DFT results

reactant complex of the gas-phase reaction MoO2Br2 + Si(OH)2(OSiH3)2 → MoO2(OSi(OH)(OSiH3)2)Br + HBr, singlet; second reactant: a molecular model of a geminal silanol; surface modeled: silica
functional: ωB97X-D3(BJ)
d(H–Br) for the bond formed by the reaction: 2.69 angstrom
Mayer bond order for the hydrogen–bromine bond established in the course of the reaction: 0.00

gaseous TeCl(OH)
functional: PBE0-D3(BJ)
R(Te-Cl), central atom-ligand: 2.330 angstrom
R(Te-O), central atom-ligand: 1.942 angstrom
q(Te) of the central atom, IAO: 0.73 e
net atomic charge of the central tellurium atom by Bader partitioning: 1.01 e

bare Ru(0001), bis(ethylcyclopentadienyl)ruthenium adsorbed on a full inhibitor layer of 2,2,6,6-tetramethyl-3,5-heptanedione (enol) (bound by Hthd → C11H19O2* + ½ H2; 1.9 per nm²), 1.57 nm² cell
functional: optB88-vdW//r2SCAN+rVV10
remark: not checked against measurements
ΔE_ads for the molecularly adsorbed state (negative = stable): -0.81 eV

body-centered cubic K, structure optimized with r2SCAN
functional: hybrid DFT (HSE06)
mean Fermi velocity vF: 9.05 ×10⁵ m/s

gaseous CrI3⁻, quintet, anion of: chromium triiodide
functional: ωB97X-D3(BJ)
Cr partial atomic charge (Hirshfeld): 0.24 e
Hirshfeld q_min(I): -0.42 e
max. Hirshfeld charge on one I atom: -0.41 e
Cr Hirshfeld spin population: 3.81
least positive Hirshfeld spin population of any iodine atom: 0.06
highest I Hirshfeld spin population: 0.07

low-density amorphous structure of InGaZnO₄ at 5.24 grams per cubic centimetre, O atom (bonded to 2 In and 1 Zn; 3.18 Å from the defect) at interstitial H (charge -1; as H on metal; nearest metals Zn at 1.6 Å, Zn at 2.6 Å, Ga at 2.7 Å, Zn at 3.1 Å and In at 3.1 Å)
functional: DFT (r2SCAN)
remark: not checked against measurements; a learned potential made the glass; usually not the lowest form at this charge; without the cell's charged background, about 0.2 eV higher per unit of positive charge; with the core hole its sign may differ
initial-state O 1s core-level binding energy shift relative to the O average in the defect-free film: -0.77 eV
O 1s binding energy shift in the initial-state approximation, relative to the same atom without the defect: -0.05 eV

the Σ51 (551)[1-10] symmetric tilt grain boundary in rock-salt MgO
functional: DFT-PBEsol
remark: not checked against measurements; a lower structure may exist
grain-boundary energy, γGB: 1.800 J/m^2

Ge-doped InP (F-43m, 6.25% of P sites substituted, 1.2×10²¹ cm⁻³), without spin-orbit coupling, r2SCAN+rVV10 cell size and shape kept as before doping, periodically spaced neutral dopants
functional: TASK on r2SCAN geometries
remark: not checked against measurements
dopant scattering strength for holes 0.25 eV from the band edge at scattering vector 0.76 Å⁻¹, as rms matrix element times cell volume: 170 eV Å³

zinc-blende Si₀.₅Ge₀.₅ (space group F-43m, #216), Fe interstitial defect, an ordered alloy, charge +1, spin 3/2, about C3v symmetry, nucleus: Fe with 4 Si at 2.45 to 2.50 Å and 6 Ge at 2.77 to 2.85 Å, part of the defect and with the most spin
functional: hybrid DFT (HSE06)
atomic spin population (Voronoi partitioning): 2.813 electrons
integrated s spin density inside the atomic PAW sphere: 0.017 electrons
p contribution to the site's PAW-sphere spin magnetisation: 0.016 electrons
atomic d spin population ρd (PAW sphere): 2.732 electrons

reaction SnCl₂(OH₂)(g) + e⁻ → SnCl₂⁻(g) + H₂O⁺(g) + e⁻
functional: B2GP-PLYP-D3(BJ)//ωB97X-D3(BJ)
remark: not checked against measurements
Eth (thermochemical, 0 K): 11.53 eV

O vacancy near the interface of amorphous Al₂O₃ on the (001) surface of bixbyite In₂O₃, 0.1 Å into the bixbyite In2O3 from interface 2, total charge 0, reaction: the O vacancy + H2 → 2 H on its cations
functional: HISS
remark: one path at one site in one model; may include a change elsewhere in the stack; not checked against measurements
ΔEIS vs. neutral site + H₂(g): 0.92 eV
energy of the reaction-path end point relative to the neutral site and H₂ at infinite separation: 0.34 eV

isolated neutral Br–Xe diatomic system, lowest-energy state found, classical scattering from the repulsive branch, as a function of c.m. collision energy
functional: scalar-relativistic ωB97M-V
remark: not checked against measurements
transport cross section at 100 eV: 5.61 Å²
transport cross section at 300 eV: 3.40 Å²
transport cross section at 1000 eV: 1.83 Å²
transport cross section at 3000 eV: 0.953 Å²

vacant O site near the boundary between non-crystalline HfO₂ and non-crystalline Al₂O₃, 0.9 Å into the amorphous Al2O3 from interface 1, total charge +1, reaction: H in the O vacancy → the vacancy + H on a nearby anion
functional: DFT (r2SCAN)
remark: one path at one site in one model; the products have a lower arrangement; only H's modes are counted; not checked against measurements
ZPE(TS) − ZPE(initial state), H isotope: -0.036 eV
zero-point correction to the forward migration or reaction barrier for ²H: -0.025 eV
zero-point shift of the backward barrier, protium: -0.150 eV
ΔZPE of the reverse barrier with deuterium: -0.106 eV
zero-point energy contribution to ΔE of reaction, with hydrogen: 0.114 eV
ZPE correction to the reaction energy (D): 0.081 eV

ordered PbZr₀.₅Ti₀.₅O₃ (space group R3m, #160), As atom occupying a Zr lattice site
functional: hybrid DFT (HSE06)
d_min(As–O), q = +1: 1.78 angstrom
off-center displacement of As (charge state +1): 0.26 angstrom
d_min(As–O), q = -1: 1.79 angstrom
off-center displacement of As (charge state -1): 0.33 angstrom

a shorted capacitor of wurtzite Al0.67Sc0.33N (0001) between Zr-ended ZrN(111) electrodes, 8 cation planes thick, ordered alloy with zigzag chains of the rarer cation, rock-salt ZrN strained to fit the film, abrupt single-domain model
functional: r2SCAN+rVV10
remark: this method missed its lab check; includes any change in the interface's bonding
switching-induced shift of the electron injection barrier (P away from minus toward the electrode): 0.44 eV
change in electron Schottky barrier height on polarization reversal, scaled to a thick film (P away from minus toward the electrode): 0.45 eV
effective screening length λ_eff: 0.019 angstrom

Cl/W₂N(001) (single adatom, clean surface, tetragonal β-Mo₂N structure type)
functional: RPBE
remark: not checked against measurements; the surface is metastable, as it has a lower form
ΔE_ads from the free atom (negative = exothermic): -3.800 eV